crystal & space group & system & theory & result \\
\hline
chalcopyrite ZnGeSb2 & - & - & HSE & cell volume per atom 29 A^3/atom \\
Sr2PtH4 & I4/mmm & -2% biaxial strain in the (001) plane & SevenNet-l3i5 (machine-learned potential) & energy difference ΔE with respect to the unstrained lattice 3.380 meV/atom; average in-plane stress (σxx + σyy)/2 (tensile > 0) -1.861 GPa \\